Computed values

A (110)-oriented surface of Al4Ni5Zr in P4/mmm, No. 123 (film thickness 8.2 Å) was studied in HISS, where its density of states within about 0.2 eV of the Fermi energy equals 0.417 states/eV per atom.

A two-dimensional (2D) nanosheet of TiTe2 in P63mc, No. 186 (layer count 1) was studied in LDA, where its density of states within about 0.2 eV of the Fermi energy equals 0.491 states/eV per atom.

A (001)-cut slab of Sn4Al (about 13 Å thick, with lead in place of the outermost tin) was studied in SG4, where its density of states within about 0.2 eV of the Fermi energy equals 0.451 states/eV per atom.

Within PBEsol, a (010)-oriented surface of V2AlTiC4 in C2/m, No. 12 (film thickness 4.4 Å) (remark: doubtful: the cells may differ in a second way, such as a distortion that only some of them made, so their differences needn't come from the stated change) is found to have a density of states within about 0.2 eV of the Fermi energy of 0.422 states/eV per atom.

The (010) surface of Ti3Ir2NiIn2Al in Amm2 (19.0 Å film) was studied in BLYP, where its density of states within about 0.2 eV of the Fermi energy equals 0.690 states/eV per atom.

Within LDA, a (100) film of BaRhPdSb2 (about 9 Å thick (on the ordered crystal's own axes), with Co for the outermost Rh) is found to have a density of states within about 0.2 eV of the Fermi energy of 0.787 states/eV per atom, a spin polarization ratio near the Fermi energy of -13.49 % and a maximum site-projected spin moment of 0.550 Bohr magnetons.

The (10-11) surface of Mg4YCu2 in R-3m (4.1 Å film) was studied in r2SCAN, where its density of states within about 0.2 eV of the Fermi energy equals 0.635 states/eV per atom.

A (10-11)-oriented surface of AlB2-type HfB2 (film thickness 14.9 Å) was studied in HSE03, where its density of states within about 0.2 eV of the Fermi energy equals 0.154 states/eV per atom.

Within PBEsol, the (110) surface of Sr4Mg3Ag in P4/mmm (11.4 Å film) (remark: doubtful) is found to have a density of states within about 0.2 eV of the Fermi energy of 0.965 states/eV per atom.

Within HSE03, a (101)-oriented surface of Pb2AlHf5 in I4/mcm, No. 140 (film thickness 7.4 Å) is found to have a density of states within about 0.2 eV of the Fermi energy of 0.583 states/eV per atom.

Within r2SCAN+rVV10, the (100) surface of MgInAl in P4/nmm (10.8 Å film) is found to have a density of states within about 0.2 eV of the Fermi energy of 0.502 states/eV per atom.

A (101)-oriented surface of ZnCr4V5 in P4/mmm, No. 123 (film thickness 5.7 Å) was studied in HSE12s, where its density of states within about 0.2 eV of the Fermi energy equals 0.598 states/eV per atom.

Within PBEsol, a (110)-oriented surface of AlCuNi2 in Pmmm, No. 47 (film thickness 4.1 Å) is found to have a density of states within about 0.2 eV of the Fermi energy of 0.665 states/eV per atom.

A (100)-oriented surface of Pd2La3Si2N3 in I4/mmm, No. 139 (film thickness 7.7 Å) was studied in vdW-DF3-opt2, where its density of states within about 0.2 eV of the Fermi energy equals 0.552 states/eV per atom.

Within r2SCAN, Co2Pt4CuAl in Cm is found to have a density of states within about 0.2 eV of the Fermi energy of 0.657 states/eV per atom, a spin polarization ratio near the Fermi energy of -32.90 % and a maximum site-projected spin moment of 2.079 Bohr magnetons.

A (100)-oriented surface of BiSn2Ga2 in P4/mbm, No. 127 (film thickness 12.8 Å) was studied in r2SCAN (remark: doubtful), where its density of states within about 0.2 eV of the Fermi energy equals 0.364 states/eV per atom.

A (11-20)-oriented surface of CrMo2VN4 in P3m1, No. 156 (film thickness 4.2 Å) was studied in HSE06, where its density of states within about 0.2 eV of the Fermi energy equals 0.340 states/eV per atom.

Within HSE06, a (100)-oriented surface of PtV7 in I4/mmm, No. 139 (film thickness 4.2 Å) is found to have a density of states within about 0.2 eV of the Fermi energy of 1.095 states/eV per atom.

A sheet of Ta2CSb2 in R-3m (1 layer) was studied in HSE06+D3(BJ), where its density of states within about 0.2 eV of the Fermi energy equals 0.322 states/eV per atom.

Within PBEsol, a (0001)-oriented surface of Pb3Ba in R-3m, No. 166 (film thickness 22.9 Å) is found to have a density of states within about 0.2 eV of the Fermi energy of 0.516 states/eV per atom.

Within PBEsol, the (100) surface of CuBiO3 in Pnma (9.9 Å film) is found to have a density of states within about 0.2 eV of the Fermi energy of 0.484 states/eV per atom.

Within HSE06, a (101)-oriented surface of Zn5Pd4Rh in P4/mmm, No. 123 (film thickness 11.9 Å) is found to have a density of states within about 0.2 eV of the Fermi energy of 0.244 states/eV per atom.

A (010)-oriented surface of Au9Ti in C2/m, No. 12 (film thickness 4.0 Å) was studied in r2SCAN (remark: doubtful), where its density of states within about 0.2 eV of the Fermi energy equals 0.476 states/eV per atom.

Within LDA, a (11-20)-oriented surface of SnCu3 in P63/mmc, No. 194 (film thickness 5.5 Å) is found to have a density of states within about 0.2 eV of the Fermi energy of 0.352 states/eV per atom.

Within HSEsol, the (100) surface of TiNb7 in I4/mmm (4.6 Å film) (remark: doubtful) is found to have a density of states within about 0.2 eV of the Fermi energy of 0.969 states/eV per atom.

Within r2SCAN, a (11-20)-oriented surface of IrTiGe in P-6m2, No. 187 (film thickness 8.5 Å) is found to have a density of states within about 0.2 eV of the Fermi energy of 0.944 states/eV per atom.

Within PBEsol, a (010)-oriented surface of InZnSr3 in Cmcm, No. 63 (film thickness 10.8 Å) is found to have a density of states within about 0.2 eV of the Fermi energy of 0.700 states/eV per atom.

A (101)-oriented surface of MoSi2-type PdTi2 in I4/mmm, No. 139 (film thickness 11.8 Å) was studied in mBEEF, where its density of states within about 0.2 eV of the Fermi energy equals 0.933 states/eV per atom.

A (001)-oriented surface of Bi2Pd5Sr in Immm, No. 71 (film thickness 17.2 Å) was studied in PBEsol, where its density of states within about 0.2 eV of the Fermi energy equals 0.658 states/eV per atom.

Within optB88-vdW, IrCu3 in P63/mmc is found to have a density of states within about 0.2 eV of the Fermi energy of 0.890 states/eV per atom.

A (001)-oriented surface of Cu4Y3Si2 in C2/m, No. 12 (film thickness 23.0 Å) was studied in HSE06 (remark: doubtful: the cells may differ in a second way, such as a distortion that only some of them made, so their differences needn't come from the stated change), where its density of states within about 0.2 eV of the Fermi energy equals 0.351 states/eV per atom.

Within HISS, a (100)-oriented surface of SnHfSc in P4/nmm, No. 129 (film thickness 12.5 Å) is found to have a density of states within about 0.2 eV of the Fermi energy of 0.642 states/eV per atom.